r2SCAN gives Mn₇Co in Im3̄m a magnetic moment per atom of 0.7 μB/atom.

r2SCAN predicts that ZrBeGe in P6₃/mmc has a magnetic moment per atom of 0.0 μB/atom.